Calculated properties

LAK run on L12 Ni3Fe [Pm-3m], (001)-plane biaxial strain: +2% finished: average DOS within approximately ±0.2 eV of the Fermi level = 0.504 states/eV per atom, mean Fermi speed = 4.129 10⁵ m/s, spin polarisation near the Fermi level = -48.90 %, maximum site-projected spin moment = 3.304 μ_B [experimental value: unstrained Ni3Fe (Cu3Au type, Pm-3m): ordered moment = 2.97 μB (for Fe, ordered, neutron diffraction)]
PBE run on Co2GeSi [P21], +1.5% uniaxial strain along [100] finished: unit-cell parameter a = 4.604 angstrom, b-axis length = 4.517 angstrom, cell length c = 4.530 angstrom, density ρ = 7.707 g/cm3, mean distance to the closest neighbouring atom = 2.346 angstrom, shortest bond length from Co to its first coordination sphere = 2.324 angstrom
rev-vdW-DF2 run on PbBr2 [Pnma], -1% uniaxial deformation along [100] finished: theoretical VBM–CBM gap = 2.4 eV
LDA run on NbSSe, 2D sheet, +1.5% equibiaxial in-plane strain finished: average DOS within approximately ±0.2 eV of the Fermi level = 0.920 states/eV per atom, strain energy = 6.012 meV per atom, mean in-plane stress (σxx + σyy)/2 (negative in compression) = 2.014 N/m